1. SnGe3S6Se2 in R-3m: GGA-PBE enthalpy of mixing ΔH_mix from the R-3m end members Sn2S3Se and Ge2S3Se 5.952 meV per atom